We ran HSE06-D3(BJ)//r²SCAN+rVV10 on the etch step (*O)3Si(OH) + HF(g) + NH3(g) → (*O)3SiF + H2O(g) + NH3(g) (HF replacing OH, with NH3 as the proton's relay) on α-quartz SiO₂ (101̄0) slab, vicinal silanol coverage 7.6 nm⁻² (1.31 nm² supercell) (remark: r2SCAN+rVV10 missed its lab check on barriers; a higher saddle may lie on the way; the saddle covers only a later part of the step; the saddle covers only part of the step) and found that its reverse activation barrier with respect to the adsorbed final state is 0.72 eV. We ran HSE06-D3(BJ)//r²SCAN+rVV10 on the etch step (*Ge)GeBr3 + F(g) → *Ge• + GeBr3F(g) (F• breaking the last Ge-Ge back bond; once the site has reacted with 2 Br2) on Ge(100)-(2×1), with one Br on each dimer atom (1.28 nm² cell) (remark: this method missed its lab check on barriers; includes the strain of a crowded layer; other bonds change too; semilocal DFT tends to lower or remove radicals' barriers) and found that its reverse barrier height referenced to the adsorbed products is 4.71 eV and its largest cumulative energy rise from any state to a later one on the reaction and desorption pathway is 0.56 eV.